Calculated properties

r2SCAN run on SrMg5Pd2 (Immm) finished: volume = 23 Å³/atom
r2SCAN run on SrRhAgAs (P4/nmm) finished: volume = 22 Å³/atom